DFT results

Crystal	Case	Theory	Zero-point correction ΔE_ZPE to the adsorption energy of the co-adsorbed reactant pair [eV]
Ge(111), with one H on each top Ge atom	etch step (*Ge)GeF3 + HF(g) + HF(g) → *GeH + GeF4(g) + HF(g) (HF breaking the last Ge-Ge back bond, with a second HF as the proton's relay; once the site has reacted with 2 HF), 1.25 nm² cell	r²SCAN+rVV10	0.16